First-principles data

We ran PBEsol on Rb2LuGaBr5Cl in P1 and found that its mean electronic relative permittivity is 3.619 and its long-wavelength refractive index (mean over directions) is 1.902.